Calculated properties

Calculations on MoSiC2 (No. 160) with DFT-PBE yield a density of states within about 0.2 eV of the Fermi energy of 0.395 states/eV per atom and a Fermi velocity averaged over the Fermi surface of 3.097 10⁵ m/s.